* W-Fe compound WFe$_3$ (Fm-3m): r²SCAN shortest Fe–Fe distance 2.54 angstrom, closest W–Fe contact distance 2.54 angstrom